Simulation summary

PBEsol+DMFT predicts that a Si-on-Co substitution in Co2B (space group I4/mcm, No. 140) (6.25% Si) has a maximum long-time d-shell magnetic moment in the paramagnetic phase of 0.467 Bohr magnetons and a largest unscreened (instantaneous) d-shell local moment of 1.494 Bohr magnetons.

DFT-r2SCAN predicts that a Sn-on-Mg substitution in Pd9WMg2 (space group P4/mmm, No. 123) (1 in 8) has a lattice parameter a of 3.909 angstrom, a lattice parameter c of 11.91 angstrom, an average nearest-neighbor distance at the 12-coordinate dopant site of 2.819 angstrom and a relative change in volume per atom of 0.461 %.

DFT-PBEsol gives the (010) surface of BeHgZnTe3 (space group Imm2) (8.5 Å film) a surface energy of 0.30 J m-2.

DFT-HSE06 gives P substituting for O (site 1 of 4) in Zr2TiGeO8 (space group Cmm2) (1 in 16) a calculated width of the largest electronic gap close to EF of 1.930 eV, a calculated gap between the highest occupied and lowest unoccupied levels of 1.930 eV, a cell spin magnetic moment of 1 Bohr magnetons and a largest on-site spin moment of 0.401 Bohr magnetons.

DFT-r2SCAN predicts that the (100) facet of Cd3BeS4 (space group I-42m, No. 121) (11.2 Å film) has a calculated Eg of 1.14 eV.

DFT-PBEsol predicts that the (11-20) facet of Cu2NiRh (space group R-3m, No. 166) (3.9 Å film) has a DOS within ~0.2 eV of EF of 1.148 states/eV per atom, a spin polarization near the Fermi level of -30.61 % and a largest on-site spin moment of 0.654 Bohr magnetons.

r²SCAN+rVV10 predicts that the (010) facet of Au2NiLa2 (space group C2/m, No. 12) (8.0 Å film) has a surface energy of 1.31 J m-2.

DFT-r2SCAN gives neutral O in an interstitial position in Co3IrSi2 (space group Pmc2_1, No. 26) (24-atom cell) a maximum host-atom displacement of 0.701 angstrom.

DFT-PBEsol predicts that the (111) surface of Y6Al2C (space group Fm-3m) (22.1 Å film) has a surface energy of 1.10 J m-2.

DFT-r2SCAN predicts that the (001) facet of CoZr2Ge (space group P2_1/m, No. 11) (20.6 Å film) has a DOS within ~0.2 eV of EF of 0.840 states/eV per atom.

DFT-PBEsol gives SnNiHf4 (space group P4/mcc, No. 124) a c33 of 182.9 GPa, a c44 of 62.55 GPa, a VRH Poisson's ratio of 0.341, a vL (polycrystal) of 3.860 km/s, a vt (polycrystal) of 1.898 km/s and a Debye temperature from elastic constants of 235.1 K.

DFT-HSE06 gives the (100) surface of PuOBr (space group P4/nmm) (8.1 Å film) a largest on-site spin moment of 4.331 Bohr magnetons.

mTASK predicts that Pb5S2SeTe2 (space group Imm2, No. 44) has a calculated smallest direct gap of 1.413 eV.

MACE-MPA-0 (machine-learned potential) gives the (010) facet of FeSc2Si2 (space group C2/m, No. 12) (7.9 Å film) a surface energy of 1.91 J m-2.

rMS-RPBEl predicts that Ag4GeSb3 (space group Pm-3m, No. 221) has a calculated Eg of 0.00 eV.

EAM (force field) gives NiCo2Al12 (space group C2/m, No. 12) (remark: doubtful: it relaxed to a cell whose proportions differ from the given one's by over 8%) a compression modulus of 99 GPa.